Simulation summary

Compound & Space group & Method & Remark & Result \\
\hline
CdVO$_3$Cl & Pnma, #62 & r2SCAN+rVV10 & or more & electron mass in the heaviest direction 50 mₑ \\
Ruddlesden-Popper Ba2ZrO4 & I4/mmm & r2SCAN meta-GGA & or more & electron mass in the heaviest direction 50 mₑ \\
ScIn$_2$Cl$_5$ & Pnma, #62 & r2SCAN+rVV10 & or more & electron mass in the heaviest direction 50 mₑ \\
Na$_2$Mg$_3$Mo$_4$O$_{16}$ & P1, #1 & r2SCAN meta-GGA & or more & electron mass in the heaviest direction 50 mₑ; hole mass in the heaviest direction 50 mₑ \\
Bi$_3$B$_5$O$_{12}$ & Pnma, #62 & r2SCAN meta-GGA & or more & electron mass in the heaviest direction 50 mₑ \\